Calculated properties

formula  symmetry  system  theory  remark  result
Pt₃Se₂Te₄  Cm, monoclinic  -  optB88-vdW  -  average DOS within approximately ±0.2 eV of the Fermi level 0.338 states/eV per atom
CrMnPGe  Cm, monoclinic  uniaxial strain ε = -2% along [100]  PBEsol  doubtful  net magnetic moment μ 0.00 μ_B/atom